Q: What does ωB97M(2)//PBE0-D3(BJ) give for the gas-phase reaction Si(OMe)3(OEt) → Si(OMe)2(OEt) + OMe (remark: not checked against measurements)?
A: The ΔH_diss(298 K) of the bond is 520.0 kJ/mol.

Q: What does ωB97M(2)//PBE0-D3(BJ) give for the gas-phase reaction Sb(OSiMe3)3 → Sb(OSiMe3)2 + OSiMe3 (remark: not checked against measurements)?
A: The ΔH_diss(298 K) of the bond is 408.7 kJ/mol.

Task: estimate the ωB97M-V//PBE0-D3(BJ) result for the gas-phase reaction Si(NMe2)3(OSiMe3) → Si(NMe2)3 + OSiMe3 (remark: not checked against measurements).
Answer: ΔH_diss(298 K) of the bond 594.3 kJ/mol, reaction Gibbs energy, Δ_rG, at T = 298 K and p = 1 bar 531 kJ/mol, reaction Gibbs energy, Δ_rG, at T = 500 K and p = 1 bar 486 kJ/mol and reaction Gibbs energy, Δ_rG, at T = 700 K and p = 1 bar 441 kJ/mol

Task: estimate the PBE0-D3(BJ) result for the gas-phase reaction ReCp(CO)2(SMe2) → ReCp(CO)2 + Me2S (remark: not checked against measurements).
Answer: ΔH_diss(298 K) of the bond 210.1 kJ/mol and entropy change of the reaction at 298 K and 1 bar 174 J/(mol K)